compound	space group	case	theory	remark	result
amorphous HfO$_{2}$ with 6.7 OH groups/nm²	-	Si atom (bonded to 2 H and 2 N) of intact adsorbed SiH2(NMe2)2, coverage 0.84 per nm²	r2SCAN ΔSCF on r2SCAN+rVV10 geometries	its lab check passed, but had no case like this; one small patch, and a learned potential made the glass	core-level Si 2p3/2 binding energy (from the vacuum level of the adsorbate-free surface, calibrated to one measured line) 105.87 eV
•N≡Ga3 dangling bond with an added F, near the interface of Si$_{3}$N$_{4}$ on polar-face GaN	-	1.0 Å into the GaN from interface 2, the N face, (000-1), of GaN against Si3N4	r²SCAN	one site in one model; the site was built around H, so may be tight; a lower structure may be missing; the passivant doesn't stay bonded at the defect; the defect moves or rebonds away from this site; its depth differs with its charge; not checked against measurements	passivation reaction energy (negative if exothermic) exchanging atoms with F2 molecules (Fermi level at mid-gap of GaN) -2.54 eV; passivation reaction energy (negative if exothermic) from HF, releasing 1/2 H2 (Fermi level at mid-gap of GaN) 0.28 eV
Os	P63/mmc	Te on Os's site at the I2 stacking fault on (0001)	r²SCAN	this method missed its lab check; the reference site may not be converged	change in the fault energy per 1% of sites (estimated for a dilute random solution) -61.0 mJ/m²
bare (100) face of diamond, reconstructed 2×1 with symmetric dimers	-	C atom (in C4H12NSi; bonded to 3 H and N; one of 2 alike) of reacted SiMe3(NMe2) (split into C4H12NSi (on C) and CH3 (on C)), coverage 0.99 per nm²	PBEsol ΔSCF on r2SCAN+rVV10 geometries	its lab check passed, but had no case like this; other products may be lower	core-level C 1s binding energy (from the vacuum level of the adsorbate-free surface, calibrated to one measured line) 290.97 eV; core-level C 1s binding-energy shift (relative to the substrate's own line) -0.09 eV